Calculated properties

Compound	Symmetry	Case	Functional	Remark	E_surf [J/m²]
tetragonal HfNi2Si2(100) surface	No. 139	film thickness 7.4 Å	PET-OMAD-S (machine-learned potential)	-	2.3
NiAs-type NiBi(11-20) surface	No. 194	film thickness 10.3 Å	DFT-LDA	doubtful: it includes the strain energy of another functional's geometry	1.0
B20 MnSi	P213	(001) surface, 6.8 Å film	GGA-PBE	-	2.0
half-Heusler LuPtBi(110) surface	-	film thickness 11.5 Å	DFT-LDA	-	1.3
marcasite-type RuAs2(100) surface	-	film thickness 13.6 Å	PET-MAD-S 1.6 (machine-learned potential)	-	2.1
tetragonal YRu2Si2(100) surface	No. 139	film thickness 6.2 Å	GGA-PBEsol	-	2.5
trigonal Sn3SSeTe(11-20) surface	No. 156	film thickness 8.5 Å	MACE-MPA-0 (machine-learned potential)	-	0.1
rhombohedral ordered NaCl0.8Br0.2(11-20) surface	No. 166	film thickness 6.0 Å	PET-OMat-S (machine-learned potential)	-	0.3